crystal  case  method  remark  ΔE_vac (P+ surface minus P− surface) [eV]
polar o-phase (Pca21) HfO2 (011) film with 8 layers of metal ions and vacuum on both sides  polar axis c, with 1 × (O²⁻ added on the positive face and O²⁻ taken off on the negative face) per 37 Å² cell  r2SCAN+rVV10  not checked against measurements; it may have no barrier to the lower form; only metastable  1.67
polar o-phase (Pca21) Hf0.5Zr0.5O2 (100) film with 6 layers of metal ions and vacuum on both sides  polar axis c, Hf and Zr in alternate planes, with 1 H2O taken up on each face per 26 Å² cell  LDA on r2SCAN+rVV10 geometries  not checked against measurements; sensitive to the arrangement of H  -0.18